Computed values

ScHfCu2 in P4/mmm | MACE-MPA-0 (machine-learned potential) | lowest optical phonon frequency at Γ (imaginary shown as negative) 95.03 cm⁻¹
Cs2O (dicesium oxide) in #166, +1.5% strain applied along the [1-100] axis | GGA-PBE | lowest optical phonon frequency at Γ (imaginary shown as negative) 46.71 cm⁻¹
BiCd2 in #194 | PET-OMAD-S (machine-learned potential) | lowest optical phonon frequency at Γ (imaginary shown as negative) 22.82 cm⁻¹
AlAs2Ga3Sb2 in #115 | GGA-PBEsol | lowest optical phonon frequency at Γ (imaginary shown as negative) 48.40 cm⁻¹
O6SnSr2Zr in #87 | rigid-ion Morse (force field) | lowest optical phonon frequency at Γ (imaginary shown as negative) -45.41 cm⁻¹
Ga2AlP2As in I-4m2 | GGA-PBEsol | lowest optical phonon frequency at Γ (imaginary shown as negative) 84.25 cm⁻¹
corundum-type diindium trioxide in #167, +2% biaxial (0001) strain at constant perpendicular cell length | GGA-PBE | lowest optical phonon frequency at Γ (imaginary shown as negative) 110.8 cm⁻¹
Al3Cu2Ni in #164 | EAM (force field) | lowest optical phonon frequency at Γ (imaginary shown as negative) 83.69 cm⁻¹
SSe2TeZn4 in #38 | PET-OMAD-S (machine-learned potential) | lowest optical phonon frequency at Γ (imaginary shown as negative) 42.71 cm⁻¹
half-Heusler TiPtGe in F-43m, +0.5% biaxial strain in the (111) plane | PET-MAD-S 1.6 (machine-learned potential) | lowest optical phonon frequency at Γ (imaginary shown as negative) 204.2 cm⁻¹
Al2As6Ga3In in #157, +1.6% biaxial (0001) strain at constant perpendicular cell length | GFN1-xTB (tight binding) | lowest optical phonon frequency at Γ (imaginary shown as negative) 38.66 cm⁻¹
AlIn2N2P in #6 | PET-OMat-S (machine-learned potential) | lowest optical phonon frequency at Γ (imaginary shown as negative) 49.14 cm⁻¹
Al2NP in #156 | PET-OMAD-S (machine-learned potential) | lowest optical phonon frequency at Γ (imaginary shown as negative) 53.30 cm⁻¹
GeSiO4 in P2 | r²SCAN | lowest optical phonon frequency at Γ (imaginary shown as negative) 65.19 cm⁻¹ | average high-frequency dielectric constant 2.637 | orientationally averaged refractive index in the long-wavelength limit 1.624
Hg2SSe in #115, +0.5% isotropic strain within the (001) plane | GGA-PBE | lowest optical phonon frequency at Γ (imaginary shown as negative) 21.60 cm⁻¹
B2 ruthenium monoaluminide in #221, +1% isotropic strain within the (111) plane | GGA-PBE | lowest optical phonon frequency at Γ (imaginary shown as negative) 294.4 cm⁻¹
alpha-SnSe in Pnma | LDA | lowest optical phonon frequency at Γ (imaginary shown as negative) 30.24 cm⁻¹
Cd2Pd in #140 | GGA-PBEsol | lowest optical phonon frequency at Γ (imaginary shown as negative) 61.31 cm⁻¹
ScSe2Tl in #166, -2.4% strain applied along the [0001] axis | r²SCAN | lowest optical phonon frequency at Γ (imaginary shown as negative) 49.87 cm⁻¹
Cd3S3SeZn in #160, +2.4% biaxial (10-10) strain at constant perpendicular cell length | PET-OMat-S+D3(BJ) (machine-learned potential) | lowest optical phonon frequency at Γ (imaginary shown as negative) 51.22 cm⁻¹
1T-platinum disulphide, -2.4% isotropic strain within the (0001) plane | GFN1-xTB (tight binding) | lowest optical phonon frequency at Γ (imaginary shown as negative) -312.6 cm⁻¹
GeMgN4Si2 in #82 | SevenNet-0 (machine-learned potential) (remark: doubtful: it relaxed to a cell whose proportions differ from the given one's by over 8%) | lowest optical phonon frequency at Γ (imaginary shown as negative) 127.7 cm⁻¹
Al2TaTi in #139 | PET-OMAD-S (machine-learned potential) | lowest optical phonon frequency at Γ (imaginary shown as negative) 154.4 cm⁻¹
Pb2SeTe in #99, +1% strain applied along the [001] axis | MACE-MPA-0 (machine-learned potential) | lowest optical phonon frequency at Γ (imaginary shown as negative) -39.62 cm⁻¹